According to HSE06, CsLiSe (space group P2$_1$3) has a computed smallest direct band-gap energy E$_g$,dir of 3.57 eV.
According to r²SCAN, HfI$_6$K$_2$ (space group P$\bar{3}$m1) has a net magnetization of 0.00 μB per atom.
At the r²SCAN level, F$_6$LiMn$_2$ (space group P4$_2$/mnm) shows a density ρ of 3.75 g/cm3, a formation energy ΔE$_{cp}$ relative to the most competing phases of 3 meV/atom, a cohesive energy per atom of 4.43 eV per atom and a density of states at the Fermi energy of 0.19 per eV per atom.
According to HSEsol, Cs$_2$F$_6$Pb (space group P$\bar{3}$1m) has a computed band-gap energy of 5.99 eV.
At the r2SCAN linear response level, Fe$_2$Se$_5$ (space group Cmm2) shows a linear-response magnon bandwidth W of 227 meV, a Curie-Weiss temperature from linear response of -1881 K, a linear-response magnon speed of 95.5 km/s and a T_N^MFA (linear response) of 1751 K.
According to r2SCAN+rVV10, the (100) surface of NbRe2Sb (space group Fm-3m) has a work function Φ of 4.56 eV.
At the r2SCAN+U level, AlLi$_2$MoO$_4$ (space group P2/c) shows a largest atomic magnetic moment of 1.47 Bohr magnetons, a μ_0M_s of 0.00 T and an energy of the lowest non-ferromagnetic order relative to the ferromagnetic state of -692 meV per magnetic atom.
According to r²SCAN, Ba$_2$HgTl$_3$ (space group P3m1) has a density ρ of 8.76 g/cm3, a formation energy ΔE$_{cp}$ relative to the most competing phases of 21 meV/atom, a cohesive energy per atom of 2.31 eV per atom and a density of states at the Fermi energy of 0.75 per eV per atom.